YZr4TiGe4 [P4/m] was studied in r2SCAN, where its incompressibility equals 117 GPa.